Calculated properties

Compound  Symmetry  System  Method  Result
orthorhombic PbCu$_2$O$_3$  Cmmm, #65  -  r2SCAN+rVV10  average DOS within approximately ±0.2 eV of the Fermi level 0.322 states/eV per atom
Mo  Cccm  -  DFT-HSE06  average DOS within approximately ±0.2 eV of the Fermi level 0.810 states/eV per atom
trigonal In$_3$NPAs  P3m1, #156  -  SCAN  average DOS within approximately ±0.2 eV of the Fermi level 0.103 states/eV per atom
orthorhombic TiNb$_2$C$_2$  Immm, #71  -  DFT-r2SCAN  average DOS within approximately ±0.2 eV of the Fermi level 0.446 states/eV per atom
WNiCuAl  F-43m  -  DFT (LDA)  average DOS within approximately ±0.2 eV of the Fermi level 0.985 states/eV per atom; average Fermi velocity 2.756 10⁵ m/s
orthorhombic LaNi$_2$PC  Cmcm, #63  -  HISS+SOC  average DOS within approximately ±0.2 eV of the Fermi level 0.410 states/eV per atom
rhombohedral PdPtBr$_6$  R$\bar{3}$, #148  -  PBEsol+SOC  average DOS within approximately ±0.2 eV of the Fermi level 0.820 states/eV per atom
trigonal Ga$_2$AlAsSb$_2$  P3m1, #156  [0001] axis strained uniaxially by +0.75%  DFT (LDA)  average DOS within approximately ±0.2 eV of the Fermi level 0.036 states/eV per atom; E(ε) − E(0) 0.485 meV per atom; uniaxial normal stress (compression negative) 0.822 GPa
HfAg  Pmma  -  WC  average DOS within approximately ±0.2 eV of the Fermi level 0.965 states/eV per atom; average Fermi velocity 3.488 10⁵ m/s
hexagonal BaAuSn  P$\bar{6}$m2, #187  -  MS2  average DOS within approximately ±0.2 eV of the Fermi level 0.642 states/eV per atom; average Fermi velocity 4.545 10⁵ m/s
ZrInGa2  I-4m2, #119  in the unit cell of ZrInAl2  SCAN  average DOS within approximately ±0.2 eV of the Fermi level 0.283 states/eV per atom; average Fermi velocity 7.562 10⁵ m/s
trigonal Fe$_2$Ga$_3$  P$\bar{3}$m1, #164  -  LDA (VWN)  average DOS within approximately ±0.2 eV of the Fermi level 0.654 states/eV per atom; DOS spin polarization near E$_F$ -52.59 %; largest on-site spin moment 1.902 μ_B
orthorhombic Sc$_2$TiS$_4$  Cmmm, #65  cell parameters taken from Sc$_2$HfS$_4$  PBEsol+SOC  average DOS within approximately ±0.2 eV of the Fermi level 0.615 states/eV per atom; largest on-site spin moment 0.385 μ_B; largest absolute orbital contribution to an atom's magnetic moment 0.008 μ_B
monoclinic Al$_2$In$_2$PAs$_3$  C2/m, #12  +2.4% isotropic strain within the (001) plane  SOGGA  average DOS within approximately ±0.2 eV of the Fermi level 0.395 states/eV per atom; E(ε) − E(0) 9.647 meV per atom; mean in-plane stress (negative in compression) 3.267 GPa
InNiSn  P42/mmc  -  AM05  average DOS within approximately ±0.2 eV of the Fermi level 0.441 states/eV per atom
Sb4O4TeS  Cmmm  -  DFT (LDA)  average DOS within approximately ±0.2 eV of the Fermi level 0.094 states/eV per atom
Nb2C  P-3m1  -  DFT-HSE06  average DOS within approximately ±0.2 eV of the Fermi level 0.217 states/eV per atom
Ti3NiPd2Ge3  Amm2  +3% uniaxial strain along [100]  DFT-HSE06  average DOS within approximately ±0.2 eV of the Fermi level 0.302 states/eV per atom; E(ε) − E(0) 5.771 meV per atom; uniaxial normal stress (compression negative) 4.320 GPa
tetragonal Hf$_2$Pb  I4/mcm, #140  -  DFT-PBEsol  average DOS within approximately ±0.2 eV of the Fermi level 0.386 states/eV per atom
tetragonal Cd$_9$Li  P4/mmm, #123  cell parameters taken from Ag$_9$Li  DFT-PBEsol  average DOS within approximately ±0.2 eV of the Fermi level 0.295 states/eV per atom
IrNiCu  I4mm  at 10 GPa  MS0  average DOS within approximately ±0.2 eV of the Fermi level 1.103 states/eV per atom; average Fermi velocity 3.201 10⁵ m/s
alpha-VIr  Cmmm  +2.4% uniaxial strain along [010], other dimensions held  AM05  average DOS within approximately ±0.2 eV of the Fermi level 0.734 states/eV per atom; average Fermi velocity 2.484 10⁵ m/s
tetragonal Cu$_3$AsTe$_4$  I$\bar{4}$2m, #121  [100] axis strained uniaxially by -1%  DFT-PBEsol  average DOS within approximately ±0.2 eV of the Fermi level 0.384 states/eV per atom; E(ε) − E(0) 0.325 meV per atom; uniaxial normal stress (compression negative) -0.395 GPa
trigonal La$_3$In$_2$Ge  P$\bar{3}$m1, #164  -  r2SCAN+SOC  average DOS within approximately ±0.2 eV of the Fermi level 0.487 states/eV per atom